Simulation summary

Calculations on an N atom (bonded to 4 Ga at 1.94 to 1.95 Å; 1.0 Å into the GaN from the interface at the N face (000-1) of GaN) in a stack of coherent epitaxial film of Al$_{0.25}$Ga$_{0.75}$N on the (0001) surface of GaN with HSE (remark: one small model of the interface; the alloy is an ordered stand-in) yield an intrinsic-atomic-orbital (IAO) charge of N (ground state) of -0.86 e.
Calculations on a Si dangling bond (backed by three Si) near the interface of SiO2 on Si(001) under 1.5% biaxial tension (0.9 Å into the Si from interface 2) with r²SCAN (remark: one site in one model; one charge is only metastable; the same calculation in HSE06 failed its lab check) yield a transition level above valence band of Si (+1/0) of -0.41 eV and a transition level above valence band of Si (0/-1) of 0.61 eV.
Calculations on the reaction Cl* + H* → HCl(g) (recombinative desorption) at the two atoms of one dimer (Ge-Cl and Ge-H) on otherwise H-covered Si(001)-2×1, with its top two layers of Ge (2.36 nm² supercell) with transition-state theory on r2SCAN+rVV10 (remark: this method missed its lab check on barriers; the products lie above the transition state) yield a log10 of the rate constant of crossing the barrier in s⁻¹ (400 °C) of -0.1, a log10 of the rate constant of crossing the barrier in s⁻¹ (600 °C) of 2.9, a log10 of the rate constant of crossing the barrier in s⁻¹ (800 °C) of 4.9 and a log10 of the rate constant of crossing the barrier in s⁻¹ (1000 °C) of 6.2.
With HSE, we obtain for interstitial Ti in 2H-WSe2 in P63/mmc (remark: a lower state may be missing; this method missed its lab check) a highest stable charge of 2 e and a lowest stable charge of 0.00 e.
With rev-vdW-DF2 on r2SCAN+rVV10 geometries, we obtain for the reaction Si-Si + H2 → Si-H + H-Si of one molecule with one Si-Si bond in hydrogenated amorphous silicon carbide (SiC:H) with 42% H (modelled as Si40C44H60) (at one 2.4 Å bond picked for a low transition state, with the attacked Si bonded to 3 C and 1 Si, and the leaving Si to 3 C and 1 Si at angles of 96°, 101° and 118° to the bond) (remark: not checked against measurements; the glass is a bond-switching model) an energy of the molecule beside the bond before it reacts (relative to the free gas and the empty glass) of -0.12 eV.
Calculations on octafluorocyclobutane adsorbed on Si(100)-(2×1), with one H on each dimer atom (coverage 0.85 per nm², intact) with r2SCAN+rVV10 yield a deformation energy of the surface of 0.01 eV, a deformation energy of the adsorbate of 0.02 eV, an interaction energy of the deformed adsorbate and surface of -0.33 eV and a nonlocal dispersion term of the adsorption energy of -0.27 eV.
With RPBE//rev-vdW-DF2, we obtain for Al(CH$_3$)F$_2$/Rh(211) (remark: the same calculation in rev-vdW-DF2 missed its lab check; some starts fell apart, so it may be short-lived) an adsorption energy (negative if bound) of -1.04 eV and a formation energy (against Al(s), CH4(g), HF(g) and H2(g)) of -2.91 eV.
With ωB97M-V/SMD//B3LYP-D4, we obtain for the second intermediate in the aqueous cleavage of the Si-O bond of SiF3-OSiH3 (a cluster model of SiO2) by HF (3 further explicit waters, etchant at 1 mol/L, associative path; at this point: adduct) a Si-O Wiberg bond order (bond to the leaving group) of 0.52, an intrinsic atomic orbital charge on the central Si of 1.99 e and an intrinsic atomic orbital charge on the leaving O of -0.97 e.
Calculations on the B–N complex (B$_\text{Si}$–N$_\text{C}$) in 4H-SiC in P6$_3$mc, hexagonal (4H polytype, charge 0, C3v symmetry, atom: the defect's N, with 3 Si as neighbours) with r²SCAN yield an on-site force constant (stiffest axis, with all other atoms held) of 26.1 eV/Å², an on-site force constant (middle axis, with all other atoms held) of 25.8 eV/Å² and an on-site force constant (softest axis, with all other atoms held) of 10.9 eV/Å².
Calculations on Si–C bond cleavage by aqueous OH⁻ in the low-k organosilicate cluster model Si(OH)$_3$-CH$_3$ (with 3 extra explicit water molecules and 1 M etchant, via an associative route) with ωB97M-V/C-PCM//B3LYP-D4 (remark: this method missed its lab check) yield a Gibbs energy of the reactant complex relative to the separated reactants (25 °C) of -3.8 kJ/mol, a Gibbs energy of the first transition state relative to the separated reactants (Si-O forms, 25 °C) of 47.3 kJ/mol, a Gibbs energy of the intermediate relative to the separated reactants (adduct, 25 °C) of 35.4 kJ/mol, a Gibbs energy of the second transition state relative to the separated reactants (Si-C breaks and H transfer, 25 °C) of 113.8 kJ/mol and a Gibbs energy of the product complex relative to the separated reactants (25 °C) of -97.5 kJ/mol.
With PBEsol (partly with r2SCAN force constants) + T-matrix and Boltzmann transport, we obtain for Mg in an interstitial position (Mg$_\text{i}$) in β-Si$_3$N$_4$ (charge state +2, free-carrier scattering neglected, defect concentration 1 × 10²⁰ cm⁻³, directionally averaged) (remark: the same calculation in r2SCAN missed its lab check on dopants that give free carriers; the defect's scattering is probably a little low; this method makes the pure crystal's conductivity far too high; rough, as an atom is too loosely held to be harmonic) a lattice thermal conductivity at 300 K (free paths limited by boundaries to 20 nm) of 20.2 W/(m K), a lattice thermal conductivity at 300 K (free paths limited by boundaries to 100 nm) of 45.1 W/(m K) and a lattice thermal conductivity at 300 K (free paths limited by boundaries to 1000 nm) of 84.2 W/(m K).
Calculations on a free-standing (001) film of 6 cation layers cut from tetragonal (P42/nmc) Hf0.5Zr0.5O2 (indexed on a 3.6 × 3.6 × 5.2 Å cell, Hf and Zr in alternate planes, with 2 HF taken up on each face per 26 Å² cell) with r2SCAN+rVV10 (remark: not checked against measurements; it may have no barrier to the lower form; only metastable) yield a surface stress along the cell's 5.06 Å edge (positive if tensile) of -3.56 N/m, a surface stress perpendicular to the cell's 5.06 Å edge (positive if tensile) of -0.66 N/m and a magnitude of the shear surface stress along the cell's 5.06 Å edge of 0.10 N/m.
Calculations on a shorted capacitor of wurtzite AlN (0001) between Cu(110) electrodes (8 cation planes thick, fcc Cu strained to fit the film, abrupt single-domain model) with LDA on r2SCAN+rVV10 geometries (remark: the same calculation in HSE06 missed its lab check) yield an electron barrier (interface that the polarization points away from) of 3.33 eV, an electron barrier (interface that the polarization points toward) of 2.19 eV, a hole barrier (interface that the polarization points away from) of 0.95 eV and a hole barrier (interface that the polarization points toward) of 2.09 eV.
Calculations on O in place of one Si atom in the top plane of the Si-terminated MnP-type RhSi(011) surface (b < a < c setting, O relaxes off-site) with RPBE on rescaled rev-vdW-DF2 geometries (remark: the same calculation in rev-vdW-DF2 missed its lab check on pure metals) yield a substitution energy (O taken from gaseous H2O minus H2, Si returned to solid Si) of 2.48 eV and a segregation energy (from the like site 4.2 Å deep, negative if this site is favored) of -1.62 eV.
With LAK on r2SCAN geometries, we obtain for interstitial H (charge 0; as H on metal; nearest metals Zn at 1.6 Å, Zn at 2.1 Å, Zn at 2.8 Å, Zn at 3.2 Å and In at 3.3 Å) in amorphous mixed oxide of indium, gallium and zinc in the atomic proportions 1:1:2 (remark: not checked against measurements; a learned potential made the glass; the structure isn't a minimum in HSE06; this form is never the stable one in HSE06) a standard deviation of the whole ESR pattern from In, Ga and H hyperfine splittings of 13.5 mT, a standard deviation of the whole ESR pattern from In, Ga and H hyperfine splittings (without the nucleus that adds most) of 5.0 mT and a participation ratio of the spin (as a share of a cell of about 160 atoms) of 0.047.
Calculations on the ligand transfer F* + SiHCl(CH3)2 → Cl* + SiHF(CH3)2, which hands Cl to the added Zr atom (originally bonded to 6 F) on β-ZrF$_4$(100) plus one ZrF$_4$ formula unit (1.54 nm² supercell) with r2SCAN+rVV10 (remark: not checked against measurements) yield an adsorption energy before reaction (negative if bound) of -0.69 eV, a reaction energy (from the separated reactants to the separated products) of -0.12 eV, a reaction energy (from the separated reactants to the adsorbed products, before desorption) of -0.94 eV and a desorption energy of the gaseous product of 0.82 eV.
With PBE0-D3(BJ)//ωB97X-D3(BJ), we obtain for gaseous AlH(NMe2)2 (name: bis(dimethylamido)hydridoaluminium) (remark: not checked against measurements) an adiabatic ionization energy of 7.54 eV.
With LDA, we obtain for HfO$_2$:(In,Nb) in the polar Pca2₁ phase, on 6.25% and 6.25% of cation sites respectively (cell and ions relaxed to zero stress, single Hf$_{28}$In$_2$Nb$_2$O$_{64}$ SQS cell, single-domain state, 1 along the long axis, 3 along P measured from the fluorite phase) (remark: not checked against measurements) a piezoelectric constant d33 of -2.5 pm/V, a piezoelectric constant d31 of -2.3 pm/V, a piezoelectric constant d32 of -1.6 pm/V, a piezoelectric constant d15 of -2.0 pm/V, a piezoelectric constant d24 of 7.8 pm/V and a piezoelectric constant d33,f of a clamped film (along c) of -3.81 pm/V.
Calculations on the aqueous cleavage of the Si-Si bond of Si(SiH3)(PH2)(OH)-SiH3 (a cluster model of silicon with phosphorus) by OH⁻ (3 further explicit waters, etchant at 1 mol/L, associative path) with ωB97M-V/SMD//B3LYP-D4 (remark: this method missed its lab check) yield a Gibbs energy of the reactant complex relative to the separated reactants (25 °C) of -17.7 kJ/mol, a Gibbs energy of the first transition state relative to the separated reactants (Si-O forms, 25 °C) of 40.4 kJ/mol, a Gibbs energy of the first intermediate relative to the separated reactants (adduct, 25 °C) of 0.3 kJ/mol, a Gibbs energy of the second transition state relative to the separated reactants (Si-Si breaks, 25 °C) of 18.3 kJ/mol, a Gibbs energy of the second intermediate relative to the separated reactants (with the bond broken and a new group on the center, 25 °C) of -5.9 kJ/mol and a Gibbs energy of the third transition state relative to the separated reactants (H transfer, 25 °C) of -0.4 kJ/mol.
Calculations on gaseous SnH2(C2H4) (name: (ethylene)dihydridotin) with ωB97M-V//ωB97X-D3(BJ) yield a change in the cation's energy on relaxing from the neutral's geometry of -0.47 eV.
With r²SCAN, we obtain for O vacancy in the vicinity of the a-InGa$_3$Zn$_2$O$_8$/a-HfO$_2$ interface (4.0 Å from interface 2 in a-InGa$_3$Zn$_2$O$_8$, coordinated by 1 Ga and 3 In) (remark: one site in one model; one charge is only metastable; the glass itself may hold the carrier; includes a wider rearrangement of the stack; not converged with the cell's size; a lower structure may be missing; the same calculation in HSE06 missed its lab check) a transition level above valence band of amorphous InGa3Zn2O8 (+2/0) of 1.92 eV.
Calculations on gaseous B(OMe)2 (name: dimethoxoboron) with CCSD(T)//ωB97X-D3(BJ) (remark: not checked against measurements) yield a vertical ionization energy of 7.83 eV, an adiabatic ionization energy of 6.03 eV, a vertical electron affinity of 0.25 eV, an adiabatic electron affinity of 0.51 eV and an anion vertical detachment energy of 0.85 eV.
With transition-state theory on optB88-vdW//r2SCAN+rVV10, we obtain for the reaction O-H* + HfCp(OMe)3 → O-Hf(C5H5)(OMe)2* + MeOH (HfCp(OMe)3 = (cyclopentadienyl)trimethoxohafnium) on amorphous TiO$_2$ with 4.1×10¹⁴ OH/cm² (1.46 nm² supercell, gas pressure 10 Pa) (remark: not checked against measurements; one patch of a glass that a learned potential made; with estimated vibrations) a Arrhenius activation energy of desorption of the gaseous product (250 °C) of 1.24 eV and a log10 of the rate constant of desorption of the gaseous product in s⁻¹ (250 °C) of 6.5.
With HSE, we obtain for an O substitutional on P (O$_\text{P}$) in zincblende BP (q = -1, with off-site relaxation of the oxygen atom) (remark: from a small supercell, whose images affect the defect strongly) a distance from O to B (the 2 nearest B among the neighbors of O and of its starting site) of 1.47 Å, a stretching force constant between O and B (the 2 nearest B among the neighbors of O and of its starting site) of 12.7 eV/Å², a distance from O to B (the 3rd to 4th nearest B among the neighbors of O and of its starting site) of 2.52 Å and a stretching force constant between O and B (the 3rd to 4th nearest B among the neighbors of O and of its starting site) of -0.5 eV/Å².
Calculations on gaseous BF3(thf) (name: trifluoro(tetrahydrofuran)boron) with binary-encounter-Bethe (BEB) theory on Hartree-Fock orbitals with an ωB97M-V threshold (remark: not checked against measurements) yield a peak total electron-impact ionization cross section of 14.3 Å² and an electron energy at the peak of the ionization cross section of 98 eV.
Calculations on a Ni substitutional on Zn (Ni$_\text{Zn}$) in zincblende ZnSe with HSE yield a distance from the Ni atom to its nearest neighbour, Se (charge 0) of 2.42 Å, a displacement of the Ni atom from the lattice site (charge 0) of 0.11 Å, a distance from the Ni atom to its nearest neighbour, Se (charge -1) of 2.41 Å and a displacement of the Ni atom from the lattice site (charge -1) of 0.05 Å.
Calculations on wurtzite Al0.67Sc0.33N with Zn on 4.17% of the cation sites and Ti on 4.17% of the cation sites (stress-free, one quasi-random Al28Sc16Ti2Zn2N48 cell) with r2SCAN+rVV10 (remark: this method missed its lab check) yield an electromechanical coupling kt² of 23.1 %.
Calculations on the reaction SiH4(g) + H* → SiH3* + H2(g) (exchange with a surface group; the molecule's Si atom gives one of its own H atoms to the leaving group, and takes the surface's) at a surface Ge atom on hydrogen-terminated Ge(110) surface (1.36 nm² supercell) with rev-vdW-DF2//r2SCAN+rVV10 (remark: not checked against measurements; a lower path may exist) yield an activation barrier (from the adsorbed state) of 2.22 eV, a transition-state energy (relative to the separated reactants) of 2.09 eV, a reverse barrier (from the adsorbed products) of 2.38 eV and an overall barrier (largest rise from any state to a later one, desorption included) of 2.22 eV.
Calculations on the reaction OH* → H* + O* on Si-terminated tetragonal MoSi2(112) precovered with 7.3 O per nm² (supercell area of 1.24 nm²) with r2SCAN+rVV10//rev-vdW-DF2 (remark: not checked against measurements; the surface itself rearranges; the layer rearranges into a lower form than its reference; the layer has a lower arrangement that the search missed; may include a further rebuilding of the surface) yield a reaction energy (each species adsorbed separately) of -1.19 eV.
With scalar-relativistic MP2, we obtain for an isolated pair of neutral Se and Rh atoms (lowest electronic state found, relative to the separate atoms) (remark: not checked against measurements) an interaction energy (1.8 Å apart) of -1.579 eV and an interaction energy (2 Å apart) of -3.512 eV.
Calculations on one Rh atom on free-standing pristine monolayer 1T-PtS2 with rev-vdW-DF2 on r2SCAN+rVV10 geometries (remark: the same calculation in r2SCAN+rVV10 missed its lab check; may not be converged) yield an energy relative to the free atom (at the transition state for passing through) of -1.28 eV.
Calculations on the gas-phase dissociation BMe3⁺ → BMe2 + CH3⁺ with ωB97M-V//ωB97X-D3(BJ) (remark: not checked against measurements) yield a dissociation energy at 0 K of 4.43 eV.